## Mg_Ti substitutional defect in amorphous Ti42Si8N50, mean over sites
PBEsol on r²SCAN geometries results
remark: not checked against measurements; a learned potential made the glass; some hops don't start from their lowest state; some hops differ from the host atom's; only 2 sites gave a value; sites were chosen for an easy hop of the host's atom
impurity–vacancy binding energy with a neighboring V_Ti (positive values mean attraction): 0.05 eV

## Mg_Ti substitutional defect in amorphous Ti42C17N41, mean over sites
PBEsol on r²SCAN geometries results
remark: not checked against measurements; a learned potential made the glass; some hops differ from the host atom's; sites were chosen for an easy hop of the host's atom
impurity–vacancy binding energy with a neighboring V_Ti (positive values mean attraction): 0.21 eV
excess activation energy of vacancy-mediated hopping over Ti's own (hop barrier difference less vacancy binding): -1.15 eV

## Rh on Ti's site in amorphous Ti35Al15N50, mean over sites
RPBE on r²SCAN geometries results
remark: not checked against measurements; a learned potential made the glass; only 1 site gave a value; sites were chosen for an easy hop of the host's atom
impurity–vacancy binding energy with a neighboring V_Ti (positive values mean attraction): -0.49 eV
excess activation energy of vacancy-mediated hopping over Ti's own (hop barrier difference less vacancy binding): 0.71 eV

## Mo_Ti substitutional defect in amorphous TiSi, mean over sites
PBEsol on r²SCAN geometries results
remark: not checked against measurements; a learned potential made the glass; sites were chosen for an easy hop of the host's atom
impurity–vacancy binding energy with a neighboring V_Ti (positive values mean attraction): -0.05 eV
barrier to jump into a neighbouring Ti vacancy: 1.13 eV
excess activation energy of vacancy-mediated hopping over Ti's own (hop barrier difference less vacancy binding): 0.35 eV

## Ta_Ti substitutional defect in amorphous Ti42C17N41, mean over sites
PBEsol on r²SCAN geometries results
remark: not checked against measurements; a learned potential made the glass; sites were chosen for an easy hop of the host's atom
impurity–vacancy binding energy with a neighboring V_Ti (positive values mean attraction): 0.12 eV
barrier to jump into a neighbouring Ti vacancy: 1.92 eV
excess activation energy of vacancy-mediated hopping over Ti's own (hop barrier difference less vacancy binding): 0.42 eV

## Na on Ti's site in amorphous TiN, mean over sites
PBEsol on r²SCAN geometries results
remark: not checked against measurements; a learned potential made the glass; some hops differ from the host atom's; sites were chosen for an easy hop of the host's atom
impurity–vacancy binding energy with a neighboring V_Ti (positive values mean attraction): 0.13 eV
excess activation energy of vacancy-mediated hopping over Ti's own (hop barrier difference less vacancy binding): -1.09 eV

## Mo_Ti substitutional defect in amorphous Ti38B25N37, mean over sites
RPBE on r²SCAN geometries results
remark: not checked against measurements; a learned potential made the glass; sites were chosen for an easy hop of the host's atom
impurity–vacancy binding energy with a neighboring V_Ti (positive values mean attraction): -0.18 eV

## Ir_Ti substitutional defect in amorphous Ru50Ti50, mean over sites
r²SCAN results
remark: not checked against measurements; a learned potential made the glass; only 1 site gave a value; sites were chosen for an easy hop of the host's atom
impurity–vacancy binding energy with a neighboring V_Ti (positive values mean attraction): 0.11 eV
barrier to jump into a neighbouring Ti vacancy: 1.53 eV

## W on Ti's site in amorphous Ti42Si8N50, mean over sites
PBEsol on r²SCAN geometries results
remark: not checked against measurements; a learned potential made the glass; sites were chosen for an easy hop of the host's atom
impurity–vacancy binding energy with a neighboring V_Ti (positive values mean attraction): 0.03 eV
barrier to jump into a neighbouring Ti vacancy: 1.69 eV